TaWCo6 (space group Pmm2), biaxially strained by -2% in the (001) plane by EAM (force field) -> mean atomic volume 12.0 Å³/atom
NaNbWO6 (space group P-42_1m) by PBEsol (remark: doubtful) -> electron band mass 0.85 m_e
copper aluminium disulphide (CuAlS2) (space group P4_2/m) by HLE17 -> direction-averaged hole mass mh (harmonic mean) 1.377 m_e; vs experimental value: CuAlS2 (I-42d): hole mass 1.1 m_e (single crystal, heavy holes, topmost valence band V1, from exciton translation mass 1.0-1.3, exciton reflectivity analysis)
MgAg2GeSe4 (space group P1) by r2SCAN -> direction-averaged hole mass mh (harmonic mean) 0.348 m_e, median photon energy of the optical transitions 4.492 eV, energy difference ΔE with respect to the I-4 ordered configuration 20.20 meV atom⁻¹
Co2ZrSi2 (space group I4/mmm) by LDA -> mean atomic volume 12.9 Å³/atom
SrBi2O6 (space group P-31m), 5 GPa by DD-RSH-CAM -> calculated E_gap 4.18 eV; vs experimental value: SrBi2O6 (PbSb2O6 type, P-31m) at ambient pressure: band gap 1.93 eV
Ca2AgCuS2F2 (space group P-4m2) by evGW0@r2SCAN -> calculated E_gap 2.44 eV
Be2Zn3S3Te2 (space group R3m), +1.8% [0001]/[1-100] shear strain by r2SCAN+SOC -> calculated smallest direct gap 0.783 eV
Tl2PbBr4 (space group C2/m) by PBEsol -> mean atomic volume 34.7 Å³/atom
FeNi (space group P4/mmm), with the lattice vectors of FePt by TPSS -> average DOS within approximately ±0.2 eV of the Fermi level 0.848 states/eV per atom, average band velocity magnitude at EF 4.107 10⁵ m/s, spin polarisation in the vicinity of the Fermi level -60.46 %, maximum local spin moment 3.056 μB; vs experimental value: unstrained Fe0.5Ni0.5 (alloy, Fm-3m): ordered moment 2.6 μB (for Fe, neutron diffraction and magnetometry)
LaCuGe (space group P-6m2), +0.75% biaxial strain in the (0001) plane by PBEsol -> average DOS within approximately ±0.2 eV of the Fermi level 0.629 states/eV per atom, average band velocity magnitude at EF 2.813 10⁵ m/s, strain energy 1.188 meV atom⁻¹, average of the two in-plane principal stresses (tension taken as positive) 1.371 GPa
CdGa2 (space group I4/mmm) by r2SCAN (remark: doubtful) -> average DOS within approximately ±0.2 eV of the Fermi level 0.395 states/eV per atom, average band velocity magnitude at EF 12.22 10⁵ m/s
PbCd4Se5 (space group R3m) by PET-OMat-S (machine-learned potential) -> mean atomic volume 31.8 Å³/atom
L12 FePt3 (space group Pm-3m), +0.8% biaxial strain in the (001) plane by LDA (remark: not the ground state) -> net magnetization 1.02 μB per atom; vs experimental value: unstrained FePt3 (disordered, Fm-3m): saturation moment per atom 1 μB (disordered by plastic deformation, 24.9 at.% Fe)
Cd3Pb2Se3TeS (space group Cm) by HSE06 -> heat of formation -0.56 eV atom⁻¹
gadolinium dicarbide (GdC2) (space group C2/c) by PBEsol -> heat of formation -0.21 eV atom⁻¹; vs experimental value: GdC2 (I4/mmm): formation enthalpy -25 kcal/mol (298 K)